Computed values

We ran r2SCANh on Cd7Be8SnO16 (space group I-4) and found that its volume is 10.4 Å³/atom.
When PrCuGe₂ (space group Cmcm, no. 63) is calculated with r²SCAN, the volume is 19.6 Å³/atom.
When Ba₄ZrN₄ (space group P-1, no. 2) is calculated with r2SCAN+rVV10, the volume is 22.2 Å³/atom.
When Li₃Mg₂Hg (space group Amm2, no. 38) is calculated with r2SCAN+rVV10, the volume is 18.6 Å³/atom.
When BaPb₇Ti₁₂O₃₂ (space group Cm, no. 8) is calculated with HSE06+D3, the volume is 13.5 Å³/atom.
When YSc₂N₃ (space group P-3m1, no. 164) is calculated with r²SCAN, the volume is 12.5 Å³/atom.
We ran r²SCAN on CaAs2O6 (space group P-31m) and found that its volume is 11.5 Å³/atom.
We ran r²SCAN on Mn₂GeO₄ (space group Pnma, no. 62) and found that its volume is 12.1 Å³/atom.